With r2SCAN meta-GGA, we obtain for orthorhombic K2AgTaS4 in Fddd (remark: doubtful) a mean electron effective mass of 1.57 electron masses. Calculations on In8P3As5 in P2 with r2SCAN meta-GGA yield a density of 5.247 g/cm³, a mean distance to the nearest neighbour of 2.592 Å, a lattice constant a of 8.531 Å, a lattice constant b of 6.030 Å, a lattice constant c of 9.532 Å and a β of the conventional cell of 116.5 °. Calculations on monoclinic H3TeCCl3 in P2_1/c (under uniaxial strain of +1% in the [010] direction) with HSE06@PBE yield a calculated smallest direct gap of 4.119 eV. With r2SCAN meta-GGA, we obtain for cubic VCoSi in F-43m a calculated smallest direct gap of 1.352 eV.